r2SCAN run on MgO, O-site vacancy neighboring N on the O site (V(O)–N(O)), charge +1, atom: Mg with 4 O at 1.98 to 2.13 Å and 1 N at 2.03 Å, 2.0 Å from the defect finished: ground-state q_Bader(Mg) = 1.63 e, Mg Bader charge variation ΔQ with respect to the perfect lattice = -0.04 e
r²SCAN (VASP) run on GaP in F-43m, Mg on Ga's site at the intrinsic stacking fault on (111), charge -1 finished: Bader charge on Mg at the site closest to the fault plane = 1.6 e, d_min(Mg–P) at the site closest to the fault plane = 2.469 Å, distance of the Mg atom from its nominal position when occupying the site nearest the fault plane = 0.01 Å, net atomic charge of Mg from Bader analysis, far from the fault = 1.6 e, smallest magnesium–phosphorus separation well away from the fault = 2.461 Å, off-site shift Δr(Mg) at a site remote from the fault = 0.01 Å
r2SCAN run on Al3Sc in Pm-3m, cubic, Mg on the Al site (Mg(Al)) finished: q_Bader(Mg) = 1.47 e, Mg site moment, m(Mg) = 0.0 μ_B, relaxation volume ΔV_rel = 6.0 Å³, shortest magnesium-aluminum distance = 2.91 Å, shortest magnesium-scandium distance = 2.94 Å
r2SCAN run on Mg on Ta's site in amorphous TaC, mean over sites (remark: a learned potential made the glass) finished: net atomic charge of Mg from Bader analysis = 1.67 e, Bader volume of Mg = 5.2 Å³, magnetic moment of the magnesium atom, m(Mg) = 0.0 μ_B, shortest Mg–X distance (X = any atom) = 2.25 Å
rev-vdW-DF2 run on one Mg atom on free-standing pristine monolayer 1H-NbS2, where it lands finished: net atomic charge of Mg from Bader analysis = 1.60 e, Hirshfeld moment on Mg = 0.00 μ_B, total magnetic moment = 0 μ_B, distance of closest approach between Mg and S atoms = 2.35 Å
r2SCAN run on α-quartz SiO2 in P3221, Ge on Si's site next to Mg on Si's site, charge -2, atom: Mg with 4 O at 1.88 to 1.92 Å, part of the defect finished: ground-state q_Bader(Mg) = 1.67 e
r2SCAN run on GaInO4Zn in P2/m, monoclinic, Mg on the Zn site neighboring Hf on the In site (Mg(Zn)–Hf(In)), Ga and Zn ordered in rows, charge +1, on the In site with 6 O at 2.17 to 2.23 Å, atom: Mg with 5 O at 1.96 to 2.14 Å, part of the defect finished: ground-state q_Bader(Mg) = 1.67 e
r2SCAN run on Mg atom inserted into amorphous SiO2, defect charge +2, ensemble average over cells (remark: a learned potential made the glass) finished: Bader charge of Mg in the initial-state minimum before the hop = 1.78 e, total magnetisation at the starting point of the migration path = 0 μ_B, NN distance of Mg (initial state, IS, of the migration path) = 1.99 Å, host strain energy at the start of the migration path = 1.97 eV